Within r²SCAN, an In atom (bonded to 5 O; 3.33 Å from the defect) at interstitial H (charge -1; as H on metal; nearest metals Zn at 1.7 Å, Zn at 1.7 Å, Zn at 1.8 Å, Zn at 2.8 Å and In at 3.2 Å) in non-crystalline In-Zn oxide of metal composition In:Zn = 1:2 (remark: such values missed their lab check, which had only other elements; a learned potential made the glass; it may ionize in a larger cell; usually not the lowest form at this charge) is found to have a quadrupole coupling C_Q of ¹¹⁵In of 199 MHz and a field-gradient asymmetry η of 0.16. The reaction [S]* + SiH2(NEt2)2 → NEt2* + [S]SiH2(NEt2) (SiH2(NEt2)2 = bis(diethylamino)silane) at a full inhibitor layer of butanethiol (bound by BuSH → C4H9* + S* + ½ H2; 2.7 per nm²) on bare W(110) (1.48 nm² cell) was studied in r²SCAN+rVV10 (remark: not checked against measurements; from a constrained structure, not a true saddle), where its transition-state energy (relative to the separated reactants) equals 2.28 eV and its activation barrier (from the adsorbed state) equals 3.20 eV. Within HSE06 (partly with r²SCAN force constants) + T-matrix and Boltzmann transport, interstitial H in wurtzite ZnO in P63mc (charge +1, no free-carrier scattering, 1e20 defects/cm³, averaged over directions) (remark: the same calculation in r2SCAN missed its lab check on dopants that give free carriers; the defect's scattering is probably a little low; rough, as an atom is too loosely held to be harmonic) is found to have a lattice thermal conductivity at 300 K (with only the defect's force-constant change, as if it had no mass) of 31.6 W/(m K). gaseous RuO(OH)2 (name: dihydroxooxoruthenium) was studied in r²SCAN-D4//ωB97X-D3(BJ) (remark: the singlet is spin-contaminated, so the true gap may differ much; a ground state's spin is unsure), where its electronic energy of the singlet relative to the triplet equals 0.05 eV. Within HSE, interstitial H in the near-interface region of the Al₂O₃/GaN(0001) system (0.6 Å into the amorphous Al2O3 from interface 1, the Ga face, (0001), of GaN against Al2O3, bonded to 1 O at charge +1, bonded to 1 Al at charge -1, Fermi level at the VBM of GaN, against H2 molecules) (remark: one site in one model; not checked against measurements) is found to have a formation energy (charge 0) of 2.70 eV. Within r²SCAN with HSE06 band edges, interstitial Ta in B4C in Cm (remark: a lower state may be missing; a further charge may be stable) is found to have a highest stable charge of 3 e and a lowest stable charge of -3 e. Within PBEsol ΔSCF on r²SCAN+rVV10 geometries, a surface Ru atom (bonded to 9 Ru, and to Cl of the adsorbate; level with the adsorbate-free surface's top heavy atom; one of 2 alike) beside intact adsorbed HfCl4 on clean Ru(0001) surface (surface concentration Γ = 0.99 nm⁻²) (remark: its lab check passed, but had no case like this) is found to have a core-level Ru 3d5/2 binding energy (from the Fermi level, calibrated to one measured line) of 279.81 eV and a core-level Ru 3d5/2 binding-energy shift (relative to the substrate's own line) of -0.18 eV. Within r²SCAN+rVV10, the head-to-tail 90° domain wall on (011) in polar orthorhombic (Pca21) HfO2 (a twin that exchanges b and c, by the operation (-a,c,b)) (remark: not checked against measurements) is found to have a computed band gap (of a single domain, on the supercell's k-mesh) of 4.96 eV, a computed band gap (with the walls, on the supercell's k-mesh) of 4.51 eV, a valence band edge relative to a single domain's of 0.10 eV, a conduction band edge relative to a single domain's of -0.35 eV and a size of the potential step across the wall of 0.35 eV. An O atom (bonded to 3 Ga at 1.83 to 2.04 Å) in amorphous In-Ga-Zn oxide (In:Ga:Zn = 1:3:2) (defect-free, quenched sample 3) was studied in r²SCAN with semicore states (remark: such values missed their lab check; a learned potential made the glass), where its quadrupole coupling C_Q of ¹⁷O equals 4.45 MHz. Within transition-state theory on optB88-vdW//r²SCAN+rVV10, tricarbonyl(2,3-dimethylbutadiene)ruthenium adsorbed on H-terminated Si(100)-(2×1), one H per surface dimer atom (simulation cell cross-section 1.18 nm²) (remark: not checked against measurements) is found to have a log10 of the rate constant of molecular desorption in s⁻¹ (150 °C) of 10.4, a log10 of the rate constant of molecular desorption in s⁻¹ (250 °C) of 11.9 and a log10 of the rate constant of molecular desorption in s⁻¹ (350 °C) of 12.8. Within GGA-PBEsol, an interstitial B atom in a stack of amorphous SiO₂ between two Mo(110) electrodes, with 1.8 excess O atoms per nm² (d = 1.7 Å from the electrode's outermost plane, interface 1, 8.9×10¹³ cm^-2) (remark: one site in one model; includes a wider rearrangement of the stack; not checked against measurements) is found to have a formation energy at the electrode's Fermi level (against α-rhombohedral B) of -0.45 eV. An O atom (bonded to 3 In and 1 Zn; 3.02 Å from the defect) at interstitial H (charge +1; as a hydroxyl; nearest metals Zn at 2.3 Å, Ga at 2.4 Å, Zn at 2.8 Å, In at 3.0 Å and Ga at 3.1 Å) in amorphous InGaZnO4 was studied in r²SCAN (remark: such values missed their lab check; a learned potential made the glass; the structure isn't a minimum in HSE06; includes a lasting rearrangement of the glass), where its quadrupole coupling C_Q of ¹⁷O equals -2.32 MHz and its field-gradient asymmetry η equals 0.75. the reaction MoOCl4(g) + 3 SiH4(g) → Mo(s) + 2 SiCl2(g) + SiH3OH(g) + 4 H2(g) was studied in optB88-vdW//rev-vdW-DF2 (remark: this method missed its lab check, putting depositions too far uphill), where its electronic reaction energy equals -0.03 eV, its reaction free energy with each gas at 1 bar (200 °C) equals -2.11 eV, its reaction free energy with each gas at 1 bar (300 °C) equals -2.52 eV and its reaction free energy with each gas at 1 bar (400 °C) equals -2.94 eV. Within ωB97M-V//r²SCAN+rVV10, the reaction Al* + 3 F* + 3 Sn(acac)2(g) → Al(acac)3(g) + 3 SnF(acac)(g) at the added Al atom (originally bonded to 5 F) on α-AlF3(01-12) with one added AlF3 unit (1.92 nm² cell) (remark: r2SCAN+rVV10 missed its lab check on which materials etch) is found to have an overall reaction energy per atom removed of 1.53 eV. the aqueous cleavage of the Si-N bond of Si(NHSiH3)(NH2)2-NHSiH3 (a cluster model of silicon nitride) by H3PO4 (3 further explicit waters, etchant at 1 mol/L, associative path) was studied in r²SCAN-D4/SMD//B3LYP-D4 (remark: this method missed its lab check; the change with temperature is unreliable; probably overstates the barrier, as another protonated group would leave first; ωB97M-V's Si-N barriers are far below those from measured etch rates), where its log10 of the Eyring rate per bond in s⁻¹ (80 °C, 1 mol/L of etchant) equals 6.3 and its log10 of the Eyring rate per bond in s⁻¹ (160 °C, 1 mol/L of etchant) equals 7.3. Within r²SCAN, a vacant O site complexed with a vacant O site in corundum (aluminum oxide) (lowest-energy configuration for each charge state) (remark: not checked against measurements) is found to have a lowest principal value of the elastic dipole (positive if it expands the crystal) (charge 0) of -6.3 eV, a middle principal value of the elastic dipole (positive if it expands the crystal) (charge 0) of -2.4 eV and a highest principal value of the elastic dipole (positive if it expands the crystal) (charge 0) of -0.8 eV.